Within r2SCAN + T-matrix and Boltzmann transport, a Cu interstitial defect in diamond (carbon) (uncharged, spin moment 1 μB per defect, 1e20 defects per cm³) (remark: this method missed its lab check; leaves out scattering by the defect's spin or reorientation; rough, as its electronic state depends on the k-points; rough, as an atom is too loosely held to be harmonic; the force constants are rough) is found to have a lattice thermal conductivity κL at 300 K with the defect modeled as a massless force-constant perturbation of 470 W/m·K.
A Cd dopant on an In site adjacent to a P antisite on the In site in InP (indium phosphide) (charge +1, Cs symmetry, atom: the defect's P, with 4 P as neighbours) was studied in r²SCAN (remark: further local modes may be missing), where its Einstein wavenumber ν̃_E in the stiffest direction with the remaining atoms held fixed equals 331 1/cm, its Einstein-oscillator wavenumber ν̃_E for one atom vibrating along its second-stiffest axis in an otherwise rigid lattice equals 317 1/cm and its Einstein wavenumber along the softest principal axis (all other atoms fixed) equals 315 1/cm.
Within r2SCAN+rVV10, a short-circuited MIM structure (insulator: wurtzite AlN(0001), electrodes: TiC(110)) (8 cation planes thick, rock-salt TiC strained to fit the film, single domain, at the interface that the polarization points away from) (remark: not checked against measurements; an electrode reconstructed; an interface reacted) is found to have a distance between the film's outermost cation plane and the first electrode plane of 2.24 Å, a rumpling of the electrode's first atomic plane of 1.62 Å, a net Bader charge on the half of the electrode adjacent to the interface of 3.54 e/nm², a mean N Bader charge (outermost N sites of the film) of -2.10 e and a z(outermost N) − z(outermost cations) in the film (z pointing outward) of 2.68 Å.
Within DD-r2SCAN, Tc on Zr's site in monoclinic ZrO2 in P21/c (net spin 2 μB at charge +1 and 3 μB at charge 0) (remark: such values missed their lab check) is found to have a full width at half maximum of the emission band at 0 K for electron capture at charge +1 of 0.61 eV.
Sc on Zr's site in ZrSi2 in Cmcm was studied in PBEsol on r2SCAN geometries (remark: not checked against measurements), where its solution energy of Sc relative to bulk Sc and bulk Zr equals 0.16 eV.
Within optB88-vdW//rev-vdW-DF2, the reaction Ru(tmm)(CO)3* → Ru(CH2C(CH)CH2)(CO)3* + H* on Ru(10-15) precovered with 8.9 CO per nm² (1.69 nm² cell, tmm: trimethylenemethane) (remark: the same calculation in rev-vdW-DF2 missed its lab check on clean surfaces' barriers) is found to have a TS energy vs. gas-phase reactant of -1.36 eV and a change in transition-state energy from the clean surface, with both energies relative to the gas of 2.39 eV.
Hg on Ge's site in rutile GeO2 in P42/mnm (charge 0, spin 1, about D2h symmetry, nucleus: O with 3 Ge at 1.87 to 1.91 Å, 4.45 Å from the atom with the most spin, mean of 8 alike) was studied in HSE06, where its a_iso(¹⁷O) equals -1.15 MHz, its uniaxial hyperfine constant b of the oxygen-17 nucleus (A∥ = a + 2b) equals -1.22 MHz, its CQ(¹⁷O) equals 8.00 MHz, its ηQ equals 0.11, its Voronoi spin population of the atom equals 0.012 electrons and its spin-up minus spin-down p occupation in the atom's PAW sphere equals 0.011 electrons.
Si-O hydrolysis of SiF3-OSn(OH)3(aq) by H2O (Sn silicate cluster) (neat H₂O, associative path, 3 added explicit H₂O) was studied in ωB97M-V/SMD//B3LYP-D4 (remark: this method missed its lab check; the change with temperature is unreliable; the metal has fewer neighbors than in many solids, so may react far more easily than its film; the metal may hold too few waters; forms with a further bridge, which can be much lower, were left out), where its ΔG‡(80 °C, largest rise from reactants or any earlier minimum) equals 42.6 kJ mol⁻¹, its log10 of the Eyring rate constant per bond (s⁻¹) in pure water at 80 °C equals 6.6, its ΔG‡(160 °C, largest rise from reactants or any earlier minimum) equals 46.4 kJ mol⁻¹ and its log10 of the Eyring rate constant per bond (s⁻¹) in pure water at 160 °C equals 7.4.
Within harmonic transition-state theory on rev-vdW-DF2, the reaction Ti(CH3)Cl3* → TiCl3* + CH3* on Si-terminated C54-TiSi2(111) precovered with 8.8 CH3 per nm² (1.36 nm² cell) (remark: this method missed its lab check on clean surfaces' barriers; the surface itself rearranges; an adsorbed state may be short-lived; it may split as it lands; the layer rearranges into a higher form than its reference, and a lower one may exist; may include a further rebuilding of the surface; only an estimate, as no saddle converged; may be too fast, as any rise to the separated fragments isn't counted) is found to have a log10 kf(200 °C) in s⁻¹ of -14.0, a log10 kf(300 °C) in s⁻¹ of -9.6 and a log10 kf(400 °C) in s⁻¹ of -6.6.
Within r²SCAN, cubic BN (F-43m) with Se/(Se+N) = 1.56% (1.3×10²¹ cm⁻³) (neutral dopants on a regular lattice, r2SCAN cell of the dopant-free crystal, SOC off) (remark: not checked against measurements) is found to have an impurity potential seen by electrons 0.00 eV from EC at a crystal momentum transfer of 1.74 Å⁻¹ (rms matrix element × V_cell) of 52 eV Å³.
Within rev-vdW-DF2, PtSSe(S-Pt-Se)/PtS2 in AbC AbC stacking, PtSSe on top and its atoms listed from the bottom (stacking written from the bottom layer up, anion sites capitalized, lattice mismatch fully accommodated by strain) (remark: not checked against measurements; sensitive to the choice of valence shells) is found to have an interlayer spacing d (between the facing atomic planes) of 2.427 Å.
An O atom (of a hydroxyl; neighbours Ga at 1.91 Å (which has 5 O), Ga at 2.08 Å (5 O), In at 2.52 Å (6 O); H at 0.978 Å; 0.98 Å from the defect) at interstitial H (charge +1; as a hydroxyl; nearest metals Ga at 2.4 Å, In at 2.4 Å, Ga at 2.6 Å, Ga at 2.6 Å and In at 2.8 Å) in amorphous indium gallium oxide with an atomic In:Ga ratio of 2:1 (1 eV smearing, energy calibration from the experimental ZnO peak position) was studied in LAK with a full core hole on r2SCAN geometries (remark: not checked against measurements; a learned potential made the glass; includes a lasting rearrangement of the glass), where its peak absorption cross section at the oxygen K edge (1st peak out of 2) equals 1.33 Mb and its cross section at the 2nd of 2 maxima in the O K-edge NEXAFS equals 1.16 Mb.
Ca on Ga's site next to Li on Ga's site in beta-Ga2O3 in C2/m (charge 0, spin 1/2, on the Ga site with 4 O at a mean 1.84 Å and the Ga site with 6 O at a mean 2.00 Å, about C1 symmetry, nucleus: Ga with 6 O at 1.92 to 2.18 Å, 2.18 Å from the atom with the most spin) was studied in PBEsol on HSE06 geometries (remark: the isotropic part lacks core polarization), where its A_iso(⁶⁹Ga) equals -14.7 MHz and its dipolar hyperfine coupling T(⁶⁹Ga) (A∥ = A_iso + 2T) equals 0.91 MHz.
The reaction Si-O + HF → Si-F + H-O of one molecule with one Si-O bond in a-Y2Si2O7 (at one 1.57 Å bond of the attacked SiO4 unit, selected for low transition-state energy, the leaving O bound to 1 Si and 2 Y at 125° and 140° from the bond) was studied in PBE0-D3(BJ) on r2SCAN+rVV10 geometries (remark: barely checked against measurements; a learned potential made the glass; other bonds change too; probably about 0.2 eV too low, to judge by coupled cluster on molecules; the search is unsure in glasses with a metal; the highest of 2 saddles; the attacked bond doesn't fully break), where its energy of the transition state with respect to the separated reactants (free molecule and glass) equals 0.10 eV.
gaseous SeCl(SMe) (name: chloro(methanethiolato)selenium) was studied in binary-encounter-Bethe (BEB) theory on G0W0 levels//ωB97X-D3(BJ) (remark: not checked against measurements), where its total ionisation cross section σ_ion for 70 eV electrons equals 14.9 Å², its total ionisation cross section σ_ion for 100 eV electrons equals 14.0 Å², its total ionisation cross section σ_ion for 200 eV electrons equals 10.5 Å², its total ionisation cross section σ_ion for 500 eV electrons equals 5.92 Å² and its total ionisation cross section σ_ion for 1000 eV electrons equals 3.52 Å².
Pca2₁ ZrO2 with Mg on 6.25% and W on 6.25% of the cation sites (cell relaxed to zero stress, single Zr28Mg2W2O64 SQS, all units switched together via the tetragonal structure) was studied in PBEsol (remark: the same calculation in r2SCAN+rVV10 missed its lab check; real films switch at far lower fields), where its intrinsic switching field from the maximum slope of the energy path, forward equals 8.0 MV/cm and its theoretical intrinsic coercivity from the steepest slope of the polarization-reversal path, backward equals 8.4 MV/cm.
Within HSE06, C_Si near the SiO2/4H-SiC polar-face interfaces (model 3) (5.1 Å into amorphous SiO2 from interface 1 (Si face, (0001), of 4H-SiC), site bonded to 4 O) (remark: one site in one model; one charge is only metastable; this method missed its lab check) is found to have a 0/-1 CTL referenced to the 4H-SiC VBM of 3.44 eV, a (0/-1) level below EC of 4H-SiC of -0.30 eV, a 0/-1 trap level above the valence band edge of amorphous SiO2 of 6.11 eV and a depth of the (0/-1) defect level below the conduction band edge of amorphous SiO2 of 1.37 eV.
Hf(NH2)F* dissociation to Hf(NH2)* + F* on the HfN(100) surface exposing both Hf and N was studied in harmonic transition-state theory on RPBE//rev-vdW-DF2, where its log10 kf(200 °C) in s⁻¹ equals -4.6, its log10 kf(300 °C) in s⁻¹ equals -1.5, its log10 kf(400 °C) in s⁻¹ equals 0.6 and its log10(k_rev/s⁻¹) at 300 °C, per site at unit coverages equals 5.2.
the reaction Al(CH3CH(CH2)CH3)2* + Ti(N(CH3)2)2Cl2* → Al(CH3CH(CH2)CH3)2Cl* + Ti(N(CH3)2)2Cl* on Al-terminated Al3Ti(110) was studied in optB88-vdW//rev-vdW-DF2 (remark: this method puts whole depositions too far uphill), where its ΔE_rxn (species adsorbed separately) equals 0.08 eV.
a regular Ge-Ge bond with 2 added H atoms near the GeO2/Ge(001) interface (in the germanium, 1.1 Å away from interface 1) was studied in TASK (remark: one site in one model; one charge is only metastable; the passivant doesn't stay bonded at the defect; its depth differs with its charge; the same calculation in HSE06 missed its lab check), where its thermodynamic transition level ε(+2/0) relative to the Ge valence band maximum equals -0.36 eV and its thermodynamic transition level ε(+1/0) relative to the Ge valence band maximum equals -0.97 eV.
Within r2SCAN ΔSCF, an O atom (of a hydroxyl; neighbours Ga at 1.86 Å (which has 4 O), Zn at 1.97 Å (4 O); H at 0.986 Å; 0.99 Å from the defect) at interstitial H (charge +1; as a hydroxyl; nearest metals Ga at 2.4 Å, Zn at 2.4 Å, Ga at 2.7 Å, Ga at 2.7 Å and Zn at 2.9 Å) in amorphous gallium zinc oxide with an atomic Ga:Zn ratio of 1:1 (remark: a learned potential made the glass; includes a lasting rearrangement of the glass; without the cell's charged background, about 0.2 eV higher per unit of positive charge) is found to have an O 1s BE shift vs. mean O BE of the defect-free film of 1.33 eV.
Within HSE06, a C dopant on an O site adjacent to an O-site vacancy in HfO2 (hafnium oxide) in Pca21, no. 29 (charge +1, spin 1/2, on the O site with 4 Hf at a mean 2.18 Å and the O site with 4 Hf at a mean 2.18 Å, about C1 symmetry, nucleus: Hf with 5 O at 2.04 to 2.20 Å and 1 C at 2.18 Å, 2.18 Å from the atom with the most spin) (remark: this charge is never the stable one; the electron may be partly the host's own; the isotropic part lacks core polarization) is found to have a Hf-177 isotropic HFCC of -22.9 MHz and a ¹⁷⁷Hf anisotropic hyperfine parameter b (A∥ = a + 2b) of 1.01 MHz.
Within r2SCAN+rVV10, a C atom (in C6H18N3O3Ti; bonded to 2 H, N and O) of the adsorbed product of the step O-Ti(NMe2)3* + O3 → O-Ti(NMe2)2(NMeCH2-OOOH)* (earlier: Ti(NMe2)4 binds at O-H and loses NMe2 as HNMe2) on hydroxylated anatase TiO2(001) slab with 4.7 terminally bound OH per nm² of surface (adsorption density 0.78 nm⁻²) (remark: the real surface's full reconstruction is left out; the product may have lower forms) is found to have a smallest bond length d(C–H) of 1.09 Å, a largest bonded C–H distance of 1.10 Å, a C–N bond length of 1.39 Å, a C–O bond length of 1.51 Å and a height along the surface normal, measured from the adsorbate-free slab's topmost heavy atom of 1.3 Å.
the H-transfer step from adsorbed CH3CHC to the Rh(100) surface, CH3CHC* → CH2CHC* + H* was studied in optB88-vdW//rev-vdW-DF2 (remark: the same calculation in rev-vdW-DF2 missed its lab check), where its intrinsic activation energy of the surface step, from the adsorbed reactant equals 0.61 eV.
Within RPBE ΔSCF on r2SCAN+rVV10 geometries, a surface Co atom (bonded to 7 Si, and to I of the adsorbate; 0.5 Å below the adsorbate-free surface's top heavy atom; one of 2 alike) beside intact adsorbed HfI4 on adsorbate-free CoSi2(111) cut to expose an intact Si-Co-Si sandwich layer (adsorption density 0.91 nm⁻²) (remark: its lab check passed, but had no case like this; at best metastable, as a reacted form is lower) is found to have a ΔEB(Co 2p3/2) relative to the substrate line of -0.25 eV.
hydrogen interstitial near the interface between monoclinic HfO2(001) and amorphous SiO2 (0.2 Å from interface 2 in a-SiO2, bonded to 1 O for q = +2 and to 1 Hf + 1 Si for q = -1) was studied in HSE06 (remark: one site in one model), where its net spin moment of the cell at charge +2 equals 1 μB, its shortest bond length of the H atom, to O, charge state +2 equals 0.981 Å, its net atomic charge on the H atom from IAO population analysis, charge state +2 equals 0.41 e and its largest local magnetic moment by Hirshfeld analysis, on O, charge state +2 equals 0.86 μB.
An Al dopant on a Sn site in rutile tin dioxide in P42/mnm, no. 136 (uncharged, 1 unpaired spin per defect, 1×10^20 defects per cm³, mean over directions) was studied in PBEsol (partly with r2SCAN force constants) + T-matrix and Boltzmann transport (remark: the same calculation in r2SCAN missed its lab check; leaves out scattering by the defect's spin or reorientation; sensitive to a small gap between the defect's levels), where its phonon thermal conductivity at 300 K with mean free paths limited to 20 nm by boundary scattering equals 8.69 W/m·K, its phonon thermal conductivity at 300 K with mean free paths limited to 100 nm by boundary scattering equals 14.6 W/m·K and its phonon thermal conductivity at 300 K with mean free paths limited to 1000 nm by boundary scattering equals 21.5 W/m·K.
Within r2SCAN+rVV10, the band of the rock of CH3 bonded to Si (mixed with the antisymmetric Si-C stretch of CH3 bonded to Si; the 3rd highest in wavenumber of 3 such; 2 modes per cell) at the reacting site after the step SiMe3(NMe2) → SiMe3* + NMe2* on siloxane-terminated α-quartz SiO2(0001) (A_cell = 1.4 nm²) (remark: such values missed their lab check in r2SCAN+rVV10; the product may have lower forms) is found to have a min. harmonic freq. in the band of 660 1/cm and a highest harmonic normal-mode frequency within the band of 692 1/cm.
the reaction Mo(PhEt)2* → Mo(cyclo[C(CHCH3)CHCHCHCHCH])(PhEt)* + H* on Mo(321) precovered with 5.4 CO per nm² (1.67 nm² cell, PhEt: ethylbenzene) was studied in rev-vdW-DF2 (remark: the barrier may be too low, as DFT didn't follow the whole path), where its breaking C-H bond distance at the TS equals 1.59 Å, its abs(ν_imag) at the TS, rigid slab equals 861 1/cm, its net atomic Bader charges summed over the adsorbate in the transition state equals -1.03 e and its ZPE difference between transition state and initial state equals -0.11 eV.
the aqueous [Sr(C2O4)(OH)(H2O)5]⁻ ion (distorted dodecahedral, singlet, ligand bound by 2 carboxyl O; ligand, in any protonation state: oxalate) was studied in B3LYP-D4/C-PCM with no outer waters, where its shortest strontium–carboxyl oxygen bond length equals 2.557 Å, its length of the longest strontium–carboxyl oxygen bond equals 2.575 Å, its length of the Sr–O(H) bond equals 2.489 Å, its distance from Sr to the nearest coordinated water oxygen equals 2.631 Å and its maximum Sr–O(water) bond length equals 2.847 Å.
wurtzite AlN co-doped with Ca (25% of cation sites) and Sn (25% of cation sites) (relaxed lattice parameters and positions (zero stress), one Al24Ca12Sn12N48 SQS, no configurational averaging) was studied in HSE06, where its longitudinal acoustic velocity along c (open circuit) equals 7.57 km s⁻¹.
Within rev-vdW-DF2, the Al(CH3O)I2* → AlI2* + CH3O* step on Al-terminated D0₂₃ ZrAl3(110) is found to have a breaking Al-O bond distance at the TS of 2.65 Å, an abs(ν_imag) at the TS, rigid slab of 185 1/cm, a net atomic Bader charges summed over the adsorbate in the transition state of -1.46 e and a ZPE difference between transition state and initial state of -0.03 eV.